Computed values

At the r2SCAN+rVV10 level, Ge₂La₆SbTe₃ (C2/m, #12) shows an elastic stiffness C46 of -8.7 GPa. At the r2SCAN+rVV10 level, As₂SeTe₂ (R3̄m, #166) shows a d_NN(As–Te) of 2.80 angstrom and a d_NN(As–Se) of 2.83 angstrom.